Al3InTe4 (I-42m) by DFT (PBEsol) (remark: doubtful: the cell and its end members may not have kept one structure) => mixing enthalpy with respect to I4/mcm InTe and I4/mcm AlTe 83.06 meV atom⁻¹